[PBEsol ΔSCF on r²SCAN+rVV10 geometries] clean W(110), C atom (bonded to 2 H, C and S) of intact adsorbed HexSH, coverage 0.88 per nm² (remark: its lab check passed, but had no case like this; at best metastable, as a reacted form is lower): C 1s core-level binding energy relative to E_F (calibrated against one experimental peak) = 285.00 eV
[RPBE ΔSCF on r²SCAN+rVV10 geometries] gaseous (hexafluoroacetylacetonato)(vinyltrimethylsilane)copper (Cu(hfac)(vtms)), C atom (bonded to 3 F and C; one of 2 alike), isolated molecule (remark: its lab check passed, but lacked some of these elements): carbon 1s ionisation energy referred to the vacuum level and calibrated against one measured line = 297.70 eV, C 1s chemical shift referenced to the carbon atom bonded to 4 H in the free CH4 molecule = 6.86 eV
[r²SCAN ΔSCF on r²SCAN+rVV10 geometries] Ir(111) with one fcc-bound O atom per four top-layer Ir atoms (2×2 periodicity), C atom (bonded to 3 H and N; C-N 1.45 Å; one of 2 alike) of intact adsorbed Ta(NMe2)5, coverage 0.98 per nm² (remark: its lab check passed, but had no case like this; at best metastable, as a reacted form is lower): C 1s core-level binding energy relative to E_F (calibrated against one experimental peak) = 284.77 eV
[PBEsol ΔSCF on r²SCAN+rVV10 geometries] dried amorphous SiO2 substrate with exposed, strained silicon sites and 1.4 × 10¹⁴ free OH groups per cm², C atom (in C4H12NSi; bonded to 2 H, N and C; one of 2 alike) of reacted SiH2(NEt2)2 (split into C4H12NSi (on O) and C4H10N (on Si)), coverage 0.69 per nm² (remark: its lab check passed, but had no case like this; one small patch, and a learned potential made the glass; the surface is metastable, as it has a lower form; other products may be lower): C 1s core ionization energy (relative to the vacuum level of the surface with no adsorbate, calibrated using one experimental peak) = 291.38 eV
[HSE06 ΔSCF on r²SCAN+rVV10 geometries] clean Si(100)-p(2×2) with buckled dimers, C atom (in CH3; bonded to 3 H, and to Si of the surface) of reacted GaMe3 (split into C2H6Ga (on Si) and CH3 (on Si)), coverage 0.85 per nm² (remark: its lab check passed, but had no case like this; other products may be lower): C 1s core ionization energy (relative to the vacuum level of the surface with no adsorbate, calibrated using one experimental peak) = 288.85 eV
[r²SCAN ΔSCF on r²SCAN+rVV10 geometries] clean NiAl(110) slab, C atom (bonded to 3 H and Si; one of 3 alike) of intact adsorbed SiMe3(OMe), coverage 1.08 per nm² (remark: its lab check passed, but had no case like this; the hole is probably overscreened in this small cell): C 1s core-level binding energy relative to E_F (calibrated against one experimental peak) = 284.71 eV
[RPBE ΔSCF on r²SCAN+rVV10 geometries] clean Mo(110), C atom (in C4O4W; bonded to O and W, and to 3 Mo of the surface; one of 3 alike) of the adsorbed product of the step W(CO)5* → W(CO)4* + CO* (earlier: W(CO)6 dissociates at its bond to CO), coverage 0.89 per nm² (remark: its lab check passed, but had no case like this; the product may have lower forms): C 1s core-level binding energy relative to E_F (calibrated against one experimental peak) = 284.61 eV
[PBEsol ΔSCF on r²SCAN+rVV10 geometries] surface-hydroxylated (0001) α-Al2O3 (areal density of bridging OH = 15.3 nm⁻²), C atom (bonded to 2 H, O and C; one of 4 alike) of intact adsorbed Hf(OEt)4, coverage 0.73 per nm² (remark: its lab check passed, but had no case like this): C 1s core ionization energy (relative to the vacuum level of the surface with no adsorbate, calibrated using one experimental peak) = 290.92 eV